DFT results

r²SCAN with the RPA's correction run on titanium nitride, neutral Vac_{N} defect finished: RPA-corrected vacancy formation energy of the most electronegative element = 2.84 eV